Simulation summary

Formula & Case & Functional & Remark & Greatest force pulling the departing fragment back [eV/Å] & Rise of the departing fragment at the peak restoring force [Å] \\
\hline
amorphous HfO2 with 6.7 OH per nm², then modified (OH replaced by F: 1.7 per nm²) & recoil ejection of HfF from the surface, kick along the outward normal to the group HfF as a whole, which has 5 Hf-O bonds to the surface and whose Hf lies 3.22 Å below the highest atom, 1.19 nm² cell at 0 K, one trajectory after a recoil of 17.91 eV, the departing fragment being the kicked atoms with any ligands that hung on them, less any that have broken away & r2SCAN molecular dynamics & may be off, as the trajectory didn't conserve energy well; a learned potential made the glass & 6.99 & 1.10 \\